According to rev-vdW-DF2, NbWMo2S8 [P3m1] (-0.75% uniaxial strain along [1-100]) (remark: doubtful) has a DOS near E_F (about ±0.4 eV) of 0.185 states/eV per atom. According to DFT (LDA), NaSb2NbO6 [P4mm] (remark: doubtful: the gap is so narrow that the bands may be inverted) has an average electron effective mass of 0.52 m0.